First-principles data

We ran r2SCAN + Boltzmann transport with a constant mean free path on MgCu4In (space group F-43m) (r2SCAN structure) (remark: this method missed its lab check; the mean Hall coefficient's sign depends on the scattering that is assumed) and found that its ordinary weak-field Hall coefficient at 295 K (negative if electron-like) is 0.745 ×10⁻¹⁰ m³/C.